LAK + defect scattering theory gives a single additional P atom in NiSi (space group Pnma, orthorhombic) (in a Si site, the original Si pushed off it) (remark: not checked against measurements; less reliable, as a host atom has left its site; another form has nearly the same energy) a residual resistivity in the dilute limit (averaged over directions) of 33.4 μΩ cm per at.%.
r2SCAN + defect scattering theory predicts that Cl at a vacancy of Cu near Cu on Al's site in CuAl (space group C2/m, monoclinic) (one Al(2d) atom replaced, β of 125°) (remark: not checked against measurements) has a residual resistivity in the dilute limit (averaged over directions) of 27.6 μΩ cm per at.%, a residual resistivity in the dilute limit (along a) of 33.6 μΩ cm per at.%, a residual resistivity in the dilute limit (along b) of 24.7 μΩ cm per at.% and a residual resistivity in the dilute limit (along c) of 22.8 μΩ cm per at.%.
RPBE + defect scattering theory predicts that a N interstitial paired with a Si monovacancy in LaSi2 (space group I41/amd, tetragonal) (in a hole beside the vacant site) (remark: not checked against measurements) has a residual resistivity in the dilute limit (averaged over directions) of 31.5 μΩ cm per at.%.
RPBE + defect scattering theory gives interstitial H next to a vacancy of Zr in Al3Zr (space group I4/mmm) (D023 structure) (remark: not checked against measurements) a residual resistivity in the dilute limit (averaged over directions) of 39.5 μΩ cm per at.%.
LAK + defect scattering theory gives a C interstitial paired with an Al monovacancy in Al5W (space group P6322, hexagonal) (Al(2d) vacancy) (remark: not checked against measurements; only the initial slope, as a whole at.% may add far less) a residual resistivity in the dilute limit (averaged over directions) of 50.2 μΩ cm per at.%.
r2SCAN + defect scattering theory gives interstitial Cl in Al6Re (space group Cmcm) (remark: not checked against measurements; only the initial slope, as a whole at.% may add far less; a host atom left its site as it relaxed) a residual resistivity in the dilute limit (averaged over directions) of 44.1 μΩ cm per at.%, a residual resistivity in the dilute limit (along a) of 74.3 μΩ cm per at.%, a residual resistivity in the dilute limit (along b) of 30.7 μΩ cm per at.% and a residual resistivity in the dilute limit (along c) of 27.4 μΩ cm per at.%.
RPBE + defect scattering theory predicts that an O interstitial paired with a Mo monovacancy in Al5Mo (space group R-3c, rhombohedral) (remark: not checked against measurements) has a residual resistivity in the dilute limit (averaged over directions) of 107 μΩ cm per at.%.
r2SCAN + defect scattering theory gives interstitial C next to a vacancy of Hf in HfAl (space group Cmcm) (remark: not checked against measurements; only metastable, as the same atoms are lower as a pair) a residual resistivity in the dilute limit (averaged over directions) of 48.2 μΩ cm per at.%, a residual resistivity in the dilute limit (along a) of 20.8 μΩ cm per at.%, a residual resistivity in the dilute limit (along b) of 71.8 μΩ cm per at.% and a residual resistivity in the dilute limit (along c) of 52.1 μΩ cm per at.%.
PBEsol + defect scattering theory predicts that a single additional Si atom in RhSi (space group P213, cubic) (in a Rh site, the original Rh pushed off it) (remark: not checked against measurements; only the initial slope, as a whole at.% may add far less; may not be converged with the cell's size; a host atom left its site as it relaxed) has a residual resistivity in the dilute limit of 664 μΩ cm per at.%.